{"formula": "gas-phase reaction Y(MeCp)3 + HF → Y(MeCp)2F + MeCpH", "xc": "ωB97M-V//PBE0-D3(BJ)", "remark": "not checked against measurements", "molar enthalpy of reaction, Δ_rH_m, at 298 K [kJ mol⁻¹]": -45.1, "free energy change ΔG for the reaction at 298 K, 1 bar [kJ mol⁻¹]": -65, "free energy change ΔG for the reaction at 500 K, 1 bar [kJ mol⁻¹]": -78, "free energy change ΔG for the reaction at 700 K, 1 bar [kJ mol⁻¹]": -91}
{"formula": "gas-phase reaction Sc(MeCp)3 → Sc(MeCp)2 + MeCp", "xc": "RPBE//PBE0-D3(BJ)", "remark": "not checked against measurements", "298 K enthalpy of reaction [kJ mol⁻¹]": 196.6}
{"formula": "the gas-phase reaction SiH3Me → SiHMe + H2", "xc": "PBE0-D3(BJ)", "molar enthalpy of reaction, Δ_rH_m, at 298 K [kJ mol⁻¹]": 247.1, "ΔS(298 K, 1 bar) for the reaction [J/(mol K)]": 136}
{"formula": "gas-phase reaction WCl5 + Si(OH)(NH2)3 → W(OSi(NH2)3)Cl4 + HCl", "case": "second reactant: a molecular model of a silanol on nitride; surface modeled: silicon nitride", "xc": "PBE0-D3(BJ)//ωB97X-D3(BJ)", "remark": "not checked against measurements; strong spin-orbit coupling is left out", "H(products) − H(reactants) at 298 K [kJ mol⁻¹]": -60.6}
{"formula": "gas-phase reaction MoH2Cp2 + SiH3OH → MoH(OSiH3)Cp2 + H2", "case": "second reactant: a molecular model of a lone silanol, in its smallest model; surface modeled: silica", "xc": "ωB97M-V//ωB97X-D3(BJ)", "remark": "not checked against measurements", "H(products) − H(reactants) at 298 K [kJ mol⁻¹]": 6.5, "ΔG_rxn (100 °C, 1 bar) [kJ mol⁻¹]": 28.1, "ΔG_rxn (200 °C, 1 bar) [kJ mol⁻¹]": 33.9, "ΔG_rxn (300 °C, 1 bar) [kJ mol⁻¹]": 39.6, "ΔG_rxn (400 °C, 1 bar) [kJ mol⁻¹]": 45.1}
{"formula": "gas-phase reaction MgEt2 + H2O → MgEt(OH) + C2H6", "xc": "CCSD(T)//PBE0-D3(BJ)", "remark": "not checked against measurements", "molar enthalpy of reaction, Δ_rH_m, at 298 K [kJ mol⁻¹]": -156.8}
{"formula": "the gas-phase reaction B(NiPr2)3 → B(NHiPr)(NiPr2)2 + propene", "xc": "PBE0-D3(BJ)", "remark": "not checked against measurements", "molar enthalpy of reaction, Δ_rH_m, at 298 K [kJ mol⁻¹]": 43.5, "ΔS(298 K, 1 bar) for the reaction [J/(mol K)]": 227}
{"formula": "gas-phase conversion of MoCl₅ to Mo(SiHCl₂)Cl₄ via silylation by SiH₂Cl₂ with release of HCl", "xc": "CCSD(T)//ωB97X-D3(BJ)", "remark": "not checked against measurements", "H(products) − H(reactants) at 298 K [kJ mol⁻¹]": 29.3}
{"formula": "gas-phase reaction HfCl3(NEtMe) → HfCl3(NHMe) + C2H4", "xc": "r²SCAN-D4//PBE0-D3(BJ)", "remark": "not checked against measurements", "molar enthalpy of reaction, Δ_rH_m, at 298 K [kJ mol⁻¹]": 90.8}
{"formula": "gas-phase reaction Al(CH2CHCH2)(C2H5)2 → Al(C2H5)2 + CH2CHCH2", "xc": "ωB97M-V//PBE0-D3(BJ)", "remark": "not checked against measurements", "298 K enthalpy of reaction [kJ mol⁻¹]": 300.2}
{"formula": "gas-phase reaction Al(Me-amd)(C2H5)2 → Al(C2H5)2 + Me-amd", "case": "Me-amd: N,N'-dimethylacetamidinate", "xc": "CCSD(T)//PBE0-D3(BJ)", "remark": "not checked against measurements; the program warned about an electronic state", "298 K enthalpy of reaction [kJ mol⁻¹]": 522.5}
{"formula": "gas-phase reaction between CoCl₂ and atomic H yielding CoCl and HCl by abstraction", "xc": "PBE0-D3(BJ)//ωB97X-D3(BJ)", "remark": "the same calculation in ωB97M-V missed its lab check on transition metals' reaction enthalpies", "H(products) − H(reactants) at 298 K [kJ mol⁻¹]": -22.1}
{"formula": "ligand redistribution RuOF₄(g) + Si₂H₆(g) → RuH(O)F₃(g) + SiH₃SiH₂F(g)", "xc": "ωB97M-V//ωB97X-D3(BJ)", "remark": "not checked against measurements; a species has a lower, rearranged form", "H(products) − H(reactants) at 298 K [kJ mol⁻¹]": -158.6, "ΔG_rxn (100 °C, 1 bar) [kJ mol⁻¹]": -170.5, "ΔG_rxn (200 °C, 1 bar) [kJ mol⁻¹]": -173.4, "ΔG_rxn (300 °C, 1 bar) [kJ mol⁻¹]": -176.3, "ΔG_rxn (400 °C, 1 bar) [kJ mol⁻¹]": -179.1}
{"formula": "gas-phase reaction TeH(NiPr2) → TeH2 + iPrN=CMe2", "xc": "r²SCAN-D4//PBE0-D3(BJ)", "remark": "not checked against measurements", "molar enthalpy of reaction, Δ_rH_m, at 298 K [kJ mol⁻¹]": 6.0}
{"formula": "gas-phase reaction Ru(EtCp)2 + H2O → Ru(EtCp)(OH) + EtCpH", "xc": "r²SCAN-D4//PBE0-D3(BJ)", "remark": "not checked against measurements", "molar enthalpy of reaction, Δ_rH_m, at 298 K [kJ mol⁻¹]": 250.9}
{"formula": "gas-phase reaction MoO2F → MoO2 + F", "xc": "ωB97M-V//PBE0-D3(BJ)", "298 K enthalpy of reaction [kJ mol⁻¹]": 568.4}